Compound & Symmetry & Case & Theory & Remark & Result \\
\hline
ScZrRuIn & #99 & (110) facet, d$_{slab}$ = 11.4 Å & PBEsol & - & surface energy σ 1.66 J m⁻² \\
Tl$_2$MnSiSe$_4$ & #121 & neutral $\mathrm{Va_{Si}}$ center, 32-atom supercell, elemental reference states & LDA & not the ground state; doubtful: it includes the strain energy of another functional's geometry & E$_{form}$ 3.06 eV \\
K4RhO5 & I4 & Pd substituting for Rh, 1 in 4 & AM05 & doubtful: the moment doesn't fit the electron count, so bands are partly filled on this k-mesh & total spin moment per cell 10.7 μ_B; largest atomic spin magnetic moment 1.292 μ_B \\
Fe$_2$Pt$_5$Ge & #55 & $\mathrm{Bi_{Ge}}$ center, substituted fraction x = 1/4 & PBEsol & - & near-Fermi-level density of states (DOS, window half-width ≈ 0.4 eV) 1.085 states/eV per atom; total spin moment per cell 0.002 μ_B; largest atomic spin magnetic moment 3.131 μ_B \\
RhAuCuZn & #216 & neutral $\mathrm{Va_{Rh}}$ center, cell size N$_{atoms}$ = 32 & r²SCAN+D3(BJ) & - & near-Fermi-level density of states (DOS, window half-width ≈ 0.4 eV) 0.309 states/eV per atom \\
La$_4$CoCl$_5$ & #12 & (010) facet, d$_{slab}$ = 8.7 Å & r2SCAN & - & VBM depth below vacuum 2.29 eV \\
Cr3Si-type Ti$_3$Pt & - & vanadium atom occupying a Ti lattice site, substituted fraction x = 1/24 & r²SCAN+SOC & - & near-Fermi-level density of states (DOS, window half-width ≈ 0.4 eV) 1.111 states/eV per atom \\
Hf2ZrTaS8 & P2/m & Nb substituting for Hf (site 1 of 2), 1 in 4 & rVV10 & - & ΔE$_{sub}$ 1.89 eV \\
Hf3SnO8 & P-43m & - & MACE-MPA-0 (machine-learned potential) & - & cell volume per atom 11.3 A^3/atom \\
V$_4$MoPt$_5$ & #123 & - & r2SCAN & - & cell volume per atom 14.2 A^3/atom \\
La$_2$Cu$_2$Ga & #127 & (101) facet, d$_{slab}$ = 3.5 Å & r²SCAN+D4 & - & surface energy σ 1.14 J m⁻² \\
LaPdNiSb$_2$ & #129 & (100) facet, d$_{slab}$ = 6.8 Å & LDA & doubtful: it includes the strain energy of another functional's geometry & surface energy σ 1.12 J m⁻² \\
tantalum diselenide & - & $\mathrm{Cl_{Se}}$ center in a sheet, substituted fraction x = 1/24 & HSE06 & - & computed energy gap between occupied and unoccupied states 0.000 eV \\
IrCo & P-3m1 & (10-10) surface, 9.2 Å film & LDA & - & electron work function 5.14 eV \\
Cd$_2$Zn$_2$SSe$_3$ & #38 & $\mathrm{Ga_{Cd}}$ center, substituted fraction x = 1/8 & PET-OMAD-S (machine-learned potential) & - & ΔE$_{sub}$ 0.35 eV \\
Ti$_4$AuAsN$_2$ & #187 & (11$\bar{2}$0) facet, d$_{slab}$ = 7.7 Å & r²SCAN+D3(BJ)-ATM & - & surface energy σ 2.06 J m⁻² \\